Computed values

compound & symmetry & system & method & remark & result \\
\hline
Sn3TiO8 & C222, #21 & neutral interstitial fluorine (F_i), 36-atom cell & DFT (LDA) & - & total spin moment per cell 1 μB; maximum atom-resolved spin moment 0.661 μB \\
Al4In7GaN12 & P3m1 & neutral Al vacancy (site 1 of 2), 24-atom cell & DFT-r2SCAN & - & total spin moment per cell 3 μB; maximum atom-resolved spin moment 0.618 μB \\
lithium hydroxide & P4/nmm, #129 & manganese dopant on a lithium site (Mn_Li), under -1% of biaxial strain in the (001) plane, 1 in 8 & DFT-PBE & - & total spin moment per cell 4.031 μB; maximum atom-resolved spin moment 4.150 μB \\
TiBi2PbO6 & R3, #146 & neutral bismuth-site vacancy (V_Bi) (site 1 of 2), 30-atom cell & vdW-DF-C09 & doubtful & total spin moment per cell 0.000 μB; maximum atom-resolved spin moment 0.000 μB \\
HfSSe & P-3m1, #164 & antimony dopant on a sulfur site (Sb_S), 1 in 8 & PBE+D3(BJ) & doubtful & total spin moment per cell 0.445 μB; maximum atom-resolved spin moment 0.098 μB \\
lithium chromate & Cmcm, #63 & vanadium dopant on a chromium site, 25% V & PBEsol+U & - & total spin moment per cell 0.998 μB; maximum atom-resolved spin moment 0.279 μB \\
ordered W0.5Mo0.5SeTe & P3m1, #156 & bismuth dopant on a selenium site (Bi_Se) (site 1 of 4), 1 in 16 & rVV10 & doubtful: the moment doesn't fit the electron count, so bands are partly filled on this k-mesh & total spin moment per cell 0.664 μB; maximum atom-resolved spin moment 0.122 μB \\
HfSi4C5 & I-4, #82 & boron dopant on a carbon site (B_C) (next to 4 Si), 1 in 20 & DFT-PBE & doubtful: the moment doesn't fit the electron count, so bands are partly filled on this k-mesh & total spin moment per cell 0.889 μB; maximum atom-resolved spin moment 0.139 μB \\
BaSr2Ti3O9 & P4/mmm & neutral Sr vacancy, 30-atom cell & DFT-r2SCAN & - & total spin moment per cell 1.997 μB \\
Mg6CrZnO8 & P4/mmm & P substituting for O (next to 4 Mg and 2 Zn), 1 in 16 & HSEsol & - & total spin moment per cell 7 μB; maximum atom-resolved spin moment 2.817 μB \\
ZnMg5O6 & C2/m, #12 & phosphorus dopant on an oxygen site (P_O) (next to 6 Mg), 1 in 12 & DFT-PBE & doubtful: the moment doesn't fit the electron count, so bands are partly filled on this k-mesh & total spin moment per cell 0.502 μB; maximum atom-resolved spin moment 0.154 μB \\
AuCu2I3 & P3m1 & neutral Cu vacancy (site 2 of 4), 36-atom cell & HSE03 & doubtful & total spin moment per cell 0.000 μB; maximum atom-resolved spin moment 0.000 μB \\
ordered NaCl0.75Br0.25 & Immm, #71 & selenium dopant on a chlorine site (Se_Cl) (site 1 of 2), under -0.75% of biaxial strain in the (100) plane, 8.33% Se & DFT-PBEsol & doubtful & total spin moment per cell 1 μB; maximum atom-resolved spin moment 0.761 μB \\
K4ZnAs2 & R-3m & Au substituting for Zn, 1 in 4 & DFT-PBEsol & - & total spin moment per cell 1 μB; maximum atom-resolved spin moment 0.114 μB \\
Al2Ga3InSb6 & P3m1, #156 & neutral gallium-site vacancy (V_Ga) (site 2 of 3), 36-atom cell & DFT-r2SCAN & doubtful: the moment doesn't fit the electron count, so bands are partly filled on this k-mesh & total spin moment per cell 1.684 μB; maximum atom-resolved spin moment 0.139 μB \\
ordered In0.5GaAl0.5O3 & R3, #146 & neutral indium-site vacancy (V_In), 40-atom cell & DFT-PBEsol & - & total spin moment per cell 2.999 μB; maximum atom-resolved spin moment 0.398 μB \\
SrBiO2Cl & Cmcm & Se substituting for Cl, 16.7% Se & RPBE & - & total spin moment per cell 1 μB; maximum atom-resolved spin moment 0.478 μB \\
YSeH & P-6m2, #187 & antimony dopant on a selenium site (Sb_Se), 1 in 8 & r²SCAN+rVV10 & - & total spin moment per cell 0.926 μB; maximum atom-resolved spin moment 0.259 μB \\
sodium tetraiodoaluminate & Pnma, #62 & neutral sodium-site vacancy (V_Na), 24-atom cell & DFT-r2SCAN & - & total spin moment per cell 0.939 μB; maximum atom-resolved spin moment 0.115 μB \\
Ba2AgO6I & Fm-3m & Te substituting for I, 1 in 4 & DFT-PBE & doubtful & total spin moment per cell 0.000 μB; maximum atom-resolved spin moment 0.000 μB \\
SnSSe & P3m1, #156 & niobium dopant on a tin site (Nb_Sn) (next to 6 S), 1 in 8 & DFT-HSE06 & doubtful & total spin moment per cell 0.000 μB; maximum atom-resolved spin moment 0.000 μB \\
Cd2MgSSe2 & Imm2, #44 & arsenic dopant on a sulfur site (As_S), under -1.2% of biaxial strain in the (001) plane (on the ordered crystal's own axes), 1 in 5 & DFT (LDA) & doubtful & total spin moment per cell 0.491 μB; maximum atom-resolved spin moment 0.179 μB \\
WSTe & P-6m2, #187 & neutral sulfur-site vacancy (V_S), 24-atom cell & HSEsol & doubtful & total spin moment per cell 0.481 μB; maximum atom-resolved spin moment 0.080 μB \\
NaScO2 & R-3m & Zn substituting for Na, under +4.5% of biaxial strain in the (0001) plane, 1 in 7 & DFT-PBE & - & total spin moment per cell 0.926 μB; maximum atom-resolved spin moment 0.324 μB \\